DFT results

| crystal | symmetry | case | method | remark | result |
|---|---|---|---|---|---|
| alpha-Al2O3 | R-3c | Sn on Al's site, charge -1, no free-carrier scattering, 1e20 defects/cm³ | PBEsol (partly with r2SCAN force constants) + T-matrix and Boltzmann transport | the same calculation in r2SCAN missed its lab check on dopants that give free carriers; the defect's scattering is probably a little low; may not be converged in the phonon mesh | lattice thermal conductivity perpendicular to the c axis at 300 K 24.7 W/m-K; κ$_{ph}$(300 K) along c 25.0 W/m-K |
| β-SiC | - | point defect Se$_{C}$, charge +2, defect conc. 1E20 cm-3, w/o free-carrier scattering | r2SCAN + T-matrix and Boltzmann transport | this method missed its lab check on dopants that give free carriers; may not be converged in the phonon mesh | phonon thermal conductivity at 300 K with the defect's mass mismatch but unchanged force constants 230 W/m-K |